Q: What does r2SCAN+rVV10 give for the band of the Si-O stretch of O bonded to Hf and Si (mixed with the C-C stretch of CH3 bonded to C; the higher in wavenumber of 2 such; 2 modes per cell) at the reacting site after the step O-H* + (O)2Hf(NEtMe)2* → (O)3Hf(NEtMe)* + HNEtMe (earlier: Hf(NEtMe)4 binds at O-H and loses NEtMe as HNEtMe, then the grafted group loses NEtMe as HNEtMe to another O-H) on amorphous SiO2 surface with 4.1 OH groups per nm² (simulation cell of 1.5 nm²) (remark: such values missed their lab check in r2SCAN+rVV10; one small patch, and a learned potential made the glass; the product may have lower forms)?
A: The ω_harm (lowest mode of the band) is 1076 cm-1 and the harmonic frequency ω of the band's highest-frequency mode is 1085 cm-1.